DFT results

RaMn2N2 in Pnma by r²SCAN => density 7.77 g/cm³, energy above competing phases 18 meV/atom, cohesive energy 4.09 eV/atom
Ru2IrO7 in P4_2/mmc by r²SCAN+rVV10 => formation energy -0.77 eV/atom
MoTcBr7 in C2/m by r²SCAN+rVV10 => largest atomic moment 2.10 μB, magnetisation 0.00 T, lead of parallel spins over the best other order -26 meV per magnetic atom
V3AlBi in R3m by r²SCAN+rVV10 => volume 18.4 Å³/atom